{"compound": "(2×1) Ge(100) with Cl on every dimer atom, one each", "system": "etch step (*Ge)GeCl3 → *GeCl + GeCl2(g) (GeCl2 leaving; once the site has reacted with 2 HCl), cell area 1.28 nm²", "method": "HSE06-D3(BJ)//r2SCAN+rVV10 with a ωB97M-V cluster correction", "remark": "r2SCAN+rVV10 missed its lab check on desorption; includes the strain of a crowded layer", "ΔE to the separated products [eV]": 0.56, "energy of the desorbed gaseous product relative to its adsorbed state [eV]": 0.53}
{"compound": "amorphous HfO2 with 6.7 OH per nm²", "system": "reaction O-H* + Hf(MeCp)2Me2 → O-Hf(MeCp)2Me* + CH4 (Hf(MeCp)2Me2 = dimethylbis(methylcyclopentadienyl)hafnium) at a full inhibitor layer of butanethiol (bound by BuSH + OH* → C4H9S* + H2O; 3.3 per nm²), 1.19 nm² cell", "method": "HSE06-D3(BJ)//r2SCAN+rVV10", "remark": "not checked against measurements; a surface atom is drawn up, over an unknown barrier; one patch of a glass that a learned potential made", "energy change of reaction from isolated reactants to adsorbed products [eV]": -0.43, "reaction energy from the separated reactants to the separated products [eV]": -0.89}